## tetragonal Ag$_{3}$Ni(110) (space group No. 123), 8.0 Å film
PBEsol results
nearest-neighbor distance averaged over all atoms: 2.610 Å
z$_{max}$ − z$_{min}$ of the slab's atomic positions: 6.146 Å
shortest interatomic distance: 2.482 Å